We ran HSE06 on r2SCAN+rVV10 geometries on antipolar orthorhombic (Pbca) ZrO2 with Si on 6.25% of the cation sites (clamped to the polar phase's (111) plane at -3% biaxial strain, in its own lowest orientation, one quasi-random Zr30Si2O64 cell) (remark: not checked against measurements) and found that its theoretical band gap (counting any defect levels) is 5.17 eV.

We ran HSE06 on r2SCAN+rVV10 geometries on the polar Pca2₁ phase of HfO2 with 6.25 cat.% Dy and compensating vacancies on 1.56% of O sites (unstressed, a single quasi-random Hf30Dy2O63 supercell, uniform P reversal in which polar and spacer layers trade places) (remark: another path to the same state is lower; 4f levels left out) and found that its theoretical band gap (at the transition state) is 5.10 eV.